DFT results

compound  symmetry  theory  mean Bader effective charge Q_B of Ni [e]  mean Bader effective charge Q_B of Zr [e]  mean Bader effective charge Q_B of Ge [e]
Ni2ZrGe  Cmcm  r2SCAN meta-GGA  -0.56  1.65  -0.53